Calculated properties

Crystal  Case  Theory  Remark  Free-surface segregation energy, ΔE_seg^FS, relative to substitutional solute in bulk Ru, for the lowest-energy site on either fracture surface (negative = segregation favored) [eV]
Sn atom at the [1-100]-axis symmetric tilt grain boundary on the (11-22) plane of hcp Ru  one impurity atom per 0.95 nm²  r²SCAN  not checked against measurements; the host has moments that may be an artifact  -2.88